When a (001) slab of alpha-VO(TeO₃) (terminated by O over OTe, from the bulk band edges) is calculated with r2SCAN+U, the electron affinity is 4.35 eV.
We ran HSE06 on the (011) surface of α-Cu3V2O8 [P-1] (ending in Cu over O, from the bulk band edges) and found that its electron affinity is 4.31 eV.
When the (01-1) surface of C2H16N4O18P2U2 [P-1] (ending in O over OHN, from the bulk band edges) is calculated with HSE06, the electron affinity is 4.06 eV.
We ran r2SCAN+rVV10 on a (0001)-oriented rhombohedral As₂Te₂Se surface [R3̄m] (terminated by Te over As, from the bulk band edges) and found that its electron affinity is 4.23 eV.
We ran r2SCAN on a (110)-oriented half-Heusler TiNiSn surface (terminated by TiNiSn over TiNiSn, from the bulk band edges) and found that its electron affinity is 4.12 eV.
When a (011̄)-oriented triclinic C₈H₁₁NO₇ surface [P1̄] (terminated by H over O, half a layer of H, half a layer of H, H, NHO, H₂O and H₃O, from the bulk band edges) is calculated with r2SCAN+rVV10, the electron affinity is 2.89 eV.
We ran HSE06 on the (001) surface of LiScF4 [I41/a] (ending in 2 F over LiSc, from the bulk band edges) and found that its electron affinity is 2.35 eV.
We ran r2SCAN on a (010)-oriented triclinic Ag₂PdSnF₈ surface [P1̄] (terminated by Ag over F, from the bulk band edges) and found that its electron affinity is 5.29 eV.
We ran HSE06 on a (111̄)-oriented monoclinic AgAlTeSe surface [Cc] (terminated by Ag over Se, from the bulk band edges) and found that its electron affinity is 3.60 eV.
We ran HSE06 on the (110) surface of Cu2CdGeTe4 [I-42m] (ending in Te over 2 Cu, from the bulk band edges) and found that its electron affinity is 4.93 eV.
We ran HSE06 on a (101̄)-oriented monoclinic Sr₂NiUO₆ surface [P2₁/c] (terminated by half a layer of O over half a layer of O and O, from the bulk band edges) and found that its electron affinity is 3.16 eV.
When a (111)-oriented orthorhombic Ca₂VO₄ surface [Pbam] (terminated by 2 O over CaO, from the bulk band edges) is calculated with HSE06, the electron affinity is 1.75 eV.
We ran HSE06 on a (101)-oriented triclinic C₂₄H₁₈CuN₂O₈ surface [P1̄] (terminated by NH (out of C₅O₂NH₄) over C (out of C₃OH), H (out of OH₂) and C, from the bulk band edges) and found that its electron affinity is 3.38 eV.
We ran HSE06 on the (152) surface of Cd3Zn2TeSe4 [Imm2] (ending in Cd2Se over CdZn2TeSe3, from the bulk band edges) and found that its electron affinity is 4.31 eV.
When a (101̄1)-oriented trigonal Ba₂SrO₃ surface [P3̄m1] (terminated by half a layer of Ba over O and Ba, from the bulk band edges) is calculated with HSE06, the electron affinity is -0.18 eV.
We ran HSE06 on the (100) surface of PbTeO3 [P41] (ending in O over O and Pb2Te2, from the bulk band edges) and found that its electron affinity is 2.44 eV.
When the (10-1) surface of Ba2CaUO6 [P21/c] (ending in O over O, from the bulk band edges) is calculated with r2SCAN, the electron affinity is 3.34 eV.
We ran HSE06 on a (010)-oriented triclinic Mn₃Fe₄V₆O₂₄ surface [P1̄] (terminated by O (out of FeO₃) over FeO₂ (out of FeO₃) and V, from the bulk band edges) and found that its electron affinity is 4.77 eV.
We ran HSE06 on a (331)-oriented cubic Sr₂OsH₆ surface [Fm3̄m] (terminated by 2 H over SrH, from the bulk band edges) and found that its electron affinity is 1.01 eV.
We ran r2SCAN on a (112̄0)-oriented rhombohedral CuHPO₄ surface [R3̄] (terminated by O over PO, O and H, from the bulk band edges) and found that its electron affinity is 7.49 eV.
When the (10-1) surface of K2Hg3Ge2S8 [C2] (ending in 2 S over 2 S and Ge, from the bulk band edges) is calculated with HSE06, the electron affinity is 3.76 eV.
When a (001)-oriented tetragonal InPS₄ surface [I4̄] (terminated by half a layer of In over 2 S, from the bulk band edges) is calculated with HSE06, the electron affinity is 3.79 eV.
When the (101) surface of RbK2PdF5 [P4/mbm] (ending in F over F, RbPd (out of RbPdF) and F, from the bulk band edges) is calculated with HSE06, the electron affinity is 3.19 eV.
We ran r2SCAN on a (021)-oriented monoclinic Ca₂Ta₂O₇ surface [C2/m] (terminated by O over O, from the bulk band edges) and found that its electron affinity is 2.83 eV.